{"formula": "W4GaS8", "sg": "F-43m", "case": "(001) surface, 9.8 Å film", "xc": "DFT (PBE)", "surface energy γ [J/m2]": 0.4}
{"formula": "RuIr", "sg": "P-6m2", "case": "(11-20) surface, 9.5 Å film", "xc": "PET-OMat-S (machine-learned potential)", "surface energy γ [J/m2]": 3.1}
{"formula": "chalcopyrite AgInSe2", "sg": "I-42d", "case": "(110) surface, 6.6 Å film", "xc": "DFT (PBE)", "surface energy γ [J/m2]": 0.3}
{"formula": "RuSbS", "sg": "#14", "case": "(001) surface plane, 8.6 Å thick film", "xc": "MACE-MPA-0 (machine-learned potential)", "surface energy γ [J/m2]": 1.0}
{"formula": "MoCr2Ge6", "sg": "C222", "case": "(001) surface, 13.4 Å film", "xc": "DFT-LDA", "remark": "doubtful", "surface energy γ [J/m2]": 1.5}
{"formula": "NbZrCN", "sg": "#123", "case": "(110) surface plane, 6.9 Å thick film", "xc": "rSCAN", "remark": "doubtful: it includes the strain energy of another functional's geometry", "surface energy γ [J/m2]": 1.5}
{"formula": "CrB-type niobium monoboride", "sg": "#63", "case": "(001) surface plane, 9.5 Å thick film", "xc": "DFT (PBEsol)", "surface energy γ [J/m2]": 3.6}
{"formula": "ordered In₀.₅Ga₀.₅As", "sg": "#8", "case": "(010) surface plane, 6.3 Å thick film", "xc": "DFT-LDA", "remark": "doubtful: it includes the strain energy of another functional's geometry", "surface energy γ [J/m2]": 0.7}
{"formula": "cesium oxide", "sg": "#166", "case": "(112̄0) surface plane, 6.4 Å thick film", "xc": "DFT (PBE)", "surface energy γ [J/m2]": 0.2}
{"formula": "Zn₂CaGe₂", "sg": "#129", "case": "(100) surface plane, 4.2 Å thick film", "xc": "PBE+D3(BJ)", "remark": "doubtful: it includes the strain energy of another functional's geometry", "surface energy γ [J/m2]": 1.1}
{"formula": "ZrNiSi2", "sg": "Pmn21", "case": "(100) surface, 7.7 Å film", "xc": "optB86b-vdW", "remark": "doubtful: it includes the strain energy of another functional's geometry", "surface energy γ [J/m2]": 1.6}
{"formula": "corundum-type indium oxide", "case": "(0001) surface plane, 9.7 Å thick film", "xc": "LDA (VWN)", "remark": "doubtful: it includes the strain energy of another functional's geometry", "surface energy γ [J/m2]": 1.3}